Computed values

- GaInZnCo in P4₂nm: r2SCAN meta-GGA net magnetic moment μ 0.00 μ_B/atom
- Be2Si2C3 in I-4m2, carriers: electrons: full matrix elements in PBEsol, on HSE06's bands electron mobility μ_e (full matrix elements) 1600 cm²/(V s)
- Be₆Ge₂SiO₁₂ in P1̄: HSE06 hybrid DFT calculated E_g^dir 6.56 eV
- Al₂PtNiSi₂ in P4̄m2: r2SCAN meta-GGA calculated energy band gap 0.00 eV
- AuPd₂Sc₃SiSb₂ in Imm2: DFT (PBEsol) volume per atom 20.2 Å3/atom
- Ga8Sn3Te17 in P4: r2SCAN+rVV10 incompressibility 25 GPa
- Hf5Al6C9 in R-3m: r2SCAN meta-GGA incompressibility 210 GPa
- AlSrSi in P6̄m2: r2SCAN meta-GGA theoretical density 3.17 g/cm^3, decomposition energy (negative if stable) -36 meV atom⁻¹, cohesive energy 3.82 eV/atom, density of states at the Fermi level 0.39 per eV per atom
- WAlO₄ in C2/m: r2SCAN+U+rVV10 incompressibility 270 GPa
- HgTe₂ in Pa3̄, no spin: r2SCAN+rVV10 volume per atom 31.6 Å3/atom
- Ba3PbO in P63/mmc: r2SCAN meta-GGA theoretical density 6.29 g/cm^3, decomposition energy (negative if stable) 29 meV atom⁻¹, cohesive energy 3.92 eV/atom
- PtGe₄As₂ in Pnma, no spin: r2SCAN meta-GGA volume per atom 21.1 Å3/atom
- Al₂Co₂Fe₄TiSi₃ in P3̄m1: r2SCAN meta-GGA incompressibility 242 GPa
- InSiPS in R3m: r2SCAN+rVV10 E_f -0.35 eV/atom
- Nb₂BaNaO₆ in Fm3̄m: r2SCAN, with independent particles imaginary part of the film's refractive index at 248 nm 0.95, film refractive index at 248 nm 2.57
- HfAl₂Mn₂ON₄ in R3̄m: HSE06 hybrid DFT calculated energy band gap 2.19 eV
- SmNi2B2C in I4/mmm, (213) surface, no spin: r2SCAN meta-GGA work function φ 3.54 eV
- Nb2Se9 in P-1: HSE06 hybrid DFT smallest HSE06 direct gap between the first and second conduction bands near the band edge (up to 5 eV) 0.01 eV, HSE06 limited electron DOS mass 2.06 m_e
- CsOF₈P in P1̄: r2SCAN+rVV10 theoretical density 3.29 g/cm^3, decomposition energy (negative if stable) 30 meV atom⁻¹, cohesive energy 3.54 eV/atom
- BiSbS₃ in Pnma: a photodiode's simulation (drift-diffusion, with HSE06's gap and carriers and r2SCAN's spectrum) photodiode cut-off frequency 0.79 GHz, bandwidth-efficiency product 0.03 GHz, saturation current density J_sat 830.9 A/cm², quantum efficiency at a wavelength of 850 nm 3 %
- Al₃LiB₈ in P6/mmm: r2SCAN meta-GGA E_f -0.13 eV/atom
- ReTi₄Zr₄ in R3, spin-orbit: if heavy: Eliashberg theory (on r2SCAN's linear response, with PBEsol's spin-orbit correction) isotropic Eliashberg T_c 7.0 K, anisotropic Eliashberg T_c (r2SCAN, with any spin-orbit correction) 6.9 K, electron-phonon coupling constant λ 0.88, logarithmic average phonon frequency ω_log in r2SCAN, including any spin-orbit correction 13.7 meV, γ (r2SCAN, with SOC correction if any) 41.52 mJ/(mol K²), intrinsic London penetration depth from r²SCAN, with any correction for spin-orbit coupling 109 nm
- Ba5Co2N4 in P4/ncc: r2SCAN meta-GGA theoretical density 5.30 g/cm^3, decomposition energy (negative if stable) 11 meV atom⁻¹, cohesive energy 4.11 eV/atom
- SnAlSbO₆ in P312: r2SCAN meta-GGA theoretical density 6.29 g/cm^3, decomposition energy (negative if stable) 44 meV atom⁻¹, cohesive energy 5.06 eV/atom